Calculated properties

Crystal  Symmetry  System  Theory  Remark  Result
monoclinic HfO2(001)/amorphous SiO2 stack  -  Si atom (bonded to 4 O at 1.56 to 1.79 Å; 3.5 Å from the defect's centre; 2.9 Å into the amorphous SiO2 from the interface) at an O vacancy (charge +2; 3.4 Å into the amorphous SiO2 from the interface) in a stack  HSE06 ΔSCF  atoms' shifts narrowly missed their lab check; one small model of the interface; atoms move off their sites; the frozen core made Si's shifts 12% too large in test molecules  Si 2p core-level shift (CLS) referenced to the same atom in the defect-free cell 1.10 eV
tungstenite (WS2)  P63/mmc  nearest-neighbor Cl_S–Mo_W pair, 2H polytype, at the measured lattice, charge +1, atom: Cl with 1 Mo at 2.46 Å, 2 W at 2.46 Å and 7 S at 3.16 to 3.18 Å, part of the defect  r²SCAN ΔSCF  such values missed their lab check, which had only other elements  Cl 2p BE shift referenced to the chlorine-on-sulfur defect with charge +1 -0.11 eV; initial-state contribution to the Cl 2p core-level shift relative to substitutional Cl on the S site in charge state +1 -0.10 eV; final-state screening term in ΔEB(Cl 2p) relative to Cl_S(q = +1) -0.01 eV
Co-doped Cu(111) (one substitutional Co in the topmost layer)  -  -  rev-vdW-DF2  this method missed its lab check on pure metals  substitution energy relative to bulk Cu and ferromagnetic bulk Co 0.96 eV
MgO  Fm-3m  nearest-neighbor Al_Mg–Ga_Mg pair, q = 0  r2SCAN  -  q_Bader(O) averaged over 2 atoms 1.5 Å from the defect center -1.66 e; q_Bader(O) averaged over 2 atoms 2.5 Å from the defect center -1.69 e; q_Bader(O) averaged over 2 atoms 2.7 Å from the defect center -1.63 e; q_Bader(O) averaged over 2 atoms 3.3 Å from the defect center -1.69 e; q_Bader(O) averaged over 2 atoms 3.5 Å from the defect center -1.63 e; q_Bader(Mg) averaged over 3 atoms 3.9 Å from the defect center 1.68 e
α-GaN  -  Pt_Ga, charge -1, spin 1, about C3v symmetry, nucleus: Ga with 4 N at 1.90 to 1.96 Å, 3.03 Å from the atom with the most spin, mean of 3 alike  r²SCAN on HSE06 geometries  the isotropic part lacks core polarization; in a test radical the isotropic part was over 25% off the all-electron value  ⁶⁹Ga isotropic hyperfine coupling 22.6 MHz; axial hyperfine coupling constant b of ⁶⁹Ga (with A∥ = a + 2b) 1.99 MHz
CH3O adsorbed on a (211) iridium surface already carrying 1.6 ethylcyclopentadienyl ligands per square nanometer  -  slab area 1.82 × 10⁻¹⁴ cm² per cell  rev-vdW-DF2  this method missed its lab check on clean surfaces  energy of formation from CH4(g), H2O(g) and H2(g) 0.34 eV
BN  F-43m  Ti on B's site, charge 0, spin 1/2, about D2d symmetry, nucleus: B with 4 N at 1.53 to 1.58 Å, 2.61 Å from the atom with the most spin, mean of 4 alike  HSE06  -  ¹¹B quadrupolar coupling constant CQ 0.32 MHz; η 0.66; net spin within the atom's Voronoi cell 0.002 electrons
reaction cyclo[C(C)CHCHCHCH]* → CHCHC(C)CHCH* on Si-terminated HfSi(210) (axes b < c < a)  -  -  harmonic transition-state theory on rev-vdW-DF2  this method missed its lab check on barriers  log10(kf/s⁻¹) at 200 °C 0.1; log10(kf/s⁻¹) at 300 °C 2.4; log10(kf/s⁻¹) at 400 °C 4.0; log₁₀ of the backward rate constant kb (s⁻¹) at 300 °C 5.6